Simulation summary

- (101)-oriented alpha-cristobalite SiO2 with 4.9 Q3 Si-OH surface sites per nm², band of the O-H stretch of weakly hydrogen-bonded OH bonded to Si (the lower in wavenumber of 2 such; 2 modes per cell) at the reacting site before the step O-H* + SiMe3(OEt) → O-SiMe2(OEt)* + CH4, 1.6 nm² cell: r2SCAN+rVV10 mean length of the stretching bonds 0.968 Å, Cartesian force constant between the bond's two atoms (along the bond) 47.1 eV/Å², hydrogen-bond length from H to O 2.30 Å